Within r2SCAN on r2SCAN+rVV10 geometries, an F atom (bonded to Ti, and to Rh of the surface; one of 3 alike) of intact adsorbed TiF4 on bare Rh(111) (coverage 1.01 per nm²) is found to have a Bader charge of F (ground state) of -0.68 e, a Bader charge of F (with the core hole, counting its charge) of -0.03 e, an adsorbate's gain of Bader electrons with the core hole (which overstates the charge transfer) of 0.50 and a range of the initial-state F 1s shifts over the like atoms (highest less lowest) of 0.26 eV.
Within DLPNO-CCSD(T)/CBS//B3LYP-D4 plus ωB97M-V/SMD solvation, the reaction H2O + Si(OH)(OSiH3)(NHSiH3)2 → SiH3(NH2) + Si(OH)2(OSiH3)(NHSiH3) in aqueous solution (solutes in molecular (undissociated) form, 1 M in pure water, implicit solvation only) (remark: checked against only a few measurements) is found to have a Gibbs energy of reaction at 25 °C of -36.0 kJ/mol.
Within ωB97M-V//r2SCAN+rVV10, BCl3 adsorbed on β-Si3N4(0001) with 6.0 F and 6.0 NH per nm² (coverage 0.67 per nm², intact) (remark: not checked against measurements) is found to have an adsorption energy (negative if bound) of -0.42 eV.
Within DFT-HSE06, one added water molecule (whole or as two hydroxyls) in amorphous InGaZnO4 (cooled at 3 K/ps) (at a site beside a void where it rests at charge 0 as a whole molecule, with O bonded to Zn at 2.08 Å) (remark: a learned potential made the glass; not checked against measurements, and a related check on crystals missed; one site in one model) is found to have an energy as two hydroxyls less that as the whole molecule of 0.28 eV.
Ir3ZrB4 (space group P63/m) (relaxed using the r2SCAN functional) was studied in HSE06 + Boltzmann transport with a constant relaxation time (remark: the same calculation in r2SCAN missed its lab check on Hall coefficients for a constant mean free path; so anisotropic that a polycrystal's value can lie far from the mean), where its ordinary weak-field Hall coefficient at 295 K (negative if electron-like) (field along a) equals -3.33 ×10⁻¹⁰ m³/C, its ordinary weak-field Hall coefficient at 295 K (negative if electron-like) (field along c) equals 5.84 ×10⁻¹⁰ m³/C and its ordinary weak-field Hall coefficient at 295 K (negative if electron-like) (averaged over directions) equals -0.275 ×10⁻¹⁰ m³/C.
CCHCHCHC(ads) on RhAl(110) with Al/Rh termination was studied in optB88-vdW//rev-vdW-DF2 (remark: the same calculation in rev-vdW-DF2 missed its lab check), where its formation energy (against CH4(g) and H2(g)) equals 6.46 eV.
Within HSE06 + transition-state theory with r2SCAN prefactors, missing oxygen atom in amorphous In-Zn oxide with an In-to-Zn atomic ratio of 1:3 (153-atom cell, configuration 1) (remark: a learned potential made the glass; not checked against measurements) is found to have an activation energy of the defect's diffusivity (charge +2, 100 to 400 °C) of 0.84 eV and a log10 of the diffusivity's Arrhenius prefactor in cm²/s (charge +2, 100 to 400 °C) of -1.8.
An O atom (bonded to 3 Ga; 3.11 Å from the defect) at interstitial H (charge -1; as a hydroxyl; nearest metals Ga at 2.4 Å, Ga at 2.4 Å, Ga at 2.8 Å, Ga at 3.0 Å and Ga at 3.3 Å) in amorphous-phase Ga2O3 was studied in DFT-r2SCAN (remark: not checked against measurements; a learned potential made the glass; metals trap two of the electrons, and in HSE06 such forms are almost never as stable as charge +1; includes a lasting rearrangement of the glass; without the cell's charged background, about 0.2 eV higher per unit of positive charge; with the core hole its sign may differ), where its initial-state O 1s binding-energy shift (relative to its element's mean in the defect-free film) equals -0.24 eV and its initial-state O 1s binding-energy shift (relative to the same atom without the defect) equals 0.03 eV.